Q: What does HSE06 give for BaHgPaBr6 (P-31c, no. 163)?
A: The computed Eg^dir is 2.86 eV.